Hf2TeSeH2I2 [No. 6]; RPA@r2SCAN; mixing enthalpy with respect to R3m HfTeHI and R3m HfSeHI: 6.405 meV/atom